First-principles data

Formula & Space group & Functional & Remark & Result \\
\hline
La2HfZrN2O4 & C2 & DFT (r2SCAN) & - & ε$_s$ 45.2 \\
Cd2 Se1 Te1 & #156 & hybrid DFT (HSE06) & without LO-TO splitting & highest Γ-point phonon frequency 172 cm^-1 \\